Computed values

bare C54-TiSi2(001), surface Ti atom (bonded to H and 7 Si, and to C and Ga of the adsorbate; level with the adsorbate-free surface's top heavy atom) beside reacted GaEt3 (split into C4H10Ga (on Si and Ti) and C2H5 (on Si and Ti)), coverage 0.64 per nm² by RPBE ΔSCF on r2SCAN+rVV10 geometries (remark: its lab check passed, but had no case like this; the thin slab distorts; the surface is metastable, as it has a lower form; other products may be lower) → core-level Ti 2p3/2 binding-energy shift (relative to the substrate's own line) 0.44 eV
clean TiN(100) surface, surface Ti atom (bonded to 5 N, and to O of the adsorbate; 0.1 Å below the adsorbate-free surface's top heavy atom; one of 2 alike) beside reacted hexafluoroacetylacetone (enol) (split into C5H2F5O2 (on Ti) and F (on Ti)), at a coverage of 0.86/nm² by RPBE ΔSCF on r2SCAN+rVV10 geometries (remark: its lab check passed, but had no case like this; other products may be lower) → core-level Ti 2p3/2 binding-energy shift (relative to the substrate's own line) 0.14 eV